MoO2Cl2 + BH3 → MoH(O)2Cl + BH2Cl (gas-phase ligand exchange) by collision-limit rate theory on r2SCAN-D4//ωB97X-D3(BJ) (remark: not checked against measurements; no saddle was found, and the real rate may be far lower; a second search found a slower path, over a saddle) => decadic logarithm of an upper limit on the reaction rate constant in cm³ per molecule per second at 100 °C in the high-pressure limit -13.4, decadic logarithm of an upper limit on the reaction rate constant in cm³ per molecule per second at 200 °C in the high-pressure limit -12.3, decadic logarithm of an upper limit on the reaction rate constant in cm³ per molecule per second at 300 °C in the high-pressure limit -11.5, decadic logarithm of an upper limit on the reaction rate constant in cm³ per molecule per second at 400 °C in the high-pressure limit -11.0
OH-terminated amorphous HfO2 (6.7 OH nm⁻²), reaction [C5H7O2]* + HfCp2Me2 → Me* + [C5H7O2]Hf(C5H5)2Me* (HfCp2Me2 = bis(cyclopentadienyl)dimethylhafnium) at a full inhibitor layer of acetylacetone (enol) (bound by Hacac + OH* → C5H7O2* + H2O; 3.3 per nm²), less one molecule per cell,, slab cell with a surface area of 1.19 nm² by rev-vdW-DF2//r2SCAN+rVV10 (remark: not checked against measurements; a product has no bond to the surface, and might desorb; one patch of a glass that a learned potential made) => reaction energy with the products still adsorbed, referenced to the separated reactants 0.13 eV
elementary step Al(CH3CH(CH2)CH3)(Cp)* → Al(Cp)* + CH3CH(CH2)CH3* on the Al/Rh termination of RhAl(110) by rev-vdW-DF2 (remark: this method missed its lab check) => forward activation barrier from the adsorbed reactant 1.06 eV
amorphous Si3N4 with 4.3 NH2 and 4.3 NH per nm², reaction [C2H3O2]* + Ru(dmbd)(CO)3 → [C2H3O2]Ru(dmbd)(CO)2* + CO (Ru(dmbd)(CO)3 = tricarbonyl(2,3-dimethylbutadiene)ruthenium) at a full inhibitor layer of acetic acid (bound by AcOH + NH2* → C2H3O2* + NH3; 4.3 per nm²), less one molecule per cell,, 1.16 nm² cell by HSE06-D3(BJ)//r2SCAN+rVV10 (remark: not checked against measurements; its edge-sharing tetrahedra may be unusually reactive; one patch of a glass that a learned potential made; the slab has a lower form) => reaction energy with the products still adsorbed, referenced to the separated reactants 0.70 eV, reaction energy from the separated reactants to the separated products 0.97 eV
RuAl (space group Pm-3m), Al-ended (100) surface, unreconstructed by RPBE on rescaled PBEsol geometries (remark: not checked against measurements) => surface energy (chemical potentials midway between the pure elements' limits) 1.1 J m-2
wurtzite ZnO with Be on 8.33% of the cation sites, (0001) film at +2% biaxial strain, one quasi-random Zn44Be4O48 cell by LDA (remark: not checked against measurements) => stiffened longitudinal acoustic velocity along c 6.41 km/s
Mo/MoO2/Mo sandwich with bcc (110) leads and ~14 Å of melt-quenched MoO2, mean over 3 small models, layers listed bottom up, close-packed rows aligned by r²SCAN (remark: this method missed its lab check; a learned potential made the glass) => minimum rigid work of separation over all cuts 2.52 J m-2, relaxed W_sep at the weakest rigid cut 1.28 J m-2
dissociation of adsorbed MoO2(NH) into adsorbed MoO2N and H on Mo/N-terminated β-Mo2N(001) by harmonic transition-state theory on RPBE//rev-vdW-DF2 => log10 of the forward rate constant in s⁻¹ at 200 °C 1.2, log10 of the forward rate constant in s⁻¹ at 300 °C 3.3, log10 of the forward rate constant in s⁻¹ at 400 °C 4.8, log10 of the backward rate constant in site⁻¹ s⁻¹ at 300 °C and unit coverages 3.3